Calculated properties

## Rb3ScP2 in Ibam
r2SCAN meta-GGA results
mean electron mass: 0.55 electron masses

## chalcopyrite manganese germanium diarsenide
r2SCAN meta-GGA results
mean electron mass: 0.75 electron masses

## TlHS in P2_1/m
r2SCAN meta-GGA results
mean electron mass: 0.47 electron masses

## LiAlSnS4 in I-4
r2SCAN meta-GGA results
mean electron mass: 0.64 electron masses